| Compound | Space group | Case | Method | Remark | Result |
|---|---|---|---|---|---|
| zirconium oxide (Zr2O) | Pnnm, orthorhombic | (001) surface, 9.6 Å thick | r²SCAN | - | average nearest-neighbor distance ⟨dNN⟩ 2.213 angstrom; slab thickness between the outermost nuclei 7.767 angstrom; min. internuclear distance 2.143 angstrom |
| rubidium magnesium cadmium fluoride (Rb2MgCdF6) | P4/mmm, tetragonal | V_Rb×, cell size N_atoms = 40 | PBEsol | doubtful | total spin magnetic moment of the cell 0.239 μ_B; maximum site-projected spin moment 0.030 μ_B |
| Ba2OHI | - | (100) slab, ~12 Å thick, indexed on the ordered crystal's axes | sX-LDA | - | ionization energy 5.10 eV |
| zirconium cobalt gallium silicide (Zr2Co12GaSi6) | P1, triclinic | middle dopant–dopant configuration | PBEsol | - | binding energy Eb of the defect pair (negative for attraction) 0.644 eV |
| calcium palladium hydride (Ca2PdH4) | I4/mmm, tetragonal | - | PET-OMAD-S (machine-learned potential) | - | lowest zone-center optical phonon frequency (negative if imaginary) 110.2 cm⁻¹ |
| Ge7C | P-43m, cubic | V_Ge× (next to 1 C), cell size N_atoms = 32 | PBEsol | - | density of states N(E) averaged over approximately EF ± 0.4 eV 0.280 states/eV per atom |
| hafnium zirconium titanium selenide (HfZr2TiSe8) | P3m1, trigonal | Te_Se (site 7 of 8), 1-in-32 replacement | LDA | doubtful: it includes the strain energy of another functional's geometry | substitution energy E_sub 0.85 eV |
| Y3Rh2AuIn3 | P31m | - | PBEsol | - | density of states N(E) averaged over approximately EF ± 0.4 eV 0.629 states/eV per atom |
| TaRu3Co2Al4 intermetallic | Amm2, orthorhombic | (010) surface, 6.3 Å thick | PBEsol | - | work function Φ 4.77 eV |
| Ag2HgGeSSe3 | Cm | Sn substituting for Ge, 1 in 4 | PBEsol | - | theoretical HOMO-LUMO energy gap ΔEHL 0.019 eV |
| TiV4Cr | C2/m | (010) surface, 8.3 Å film | HSE06 | - | density of states N(E) averaged over approximately EF ± 0.2 eV 0.785 states/eV per atom |
| Mg2PtSn intermetallic | P63/mmc, hexagonal | - | r2SCAN+SOC | - | density of states N(E) averaged over approximately EF ± 0.2 eV 0.182 states/eV per atom |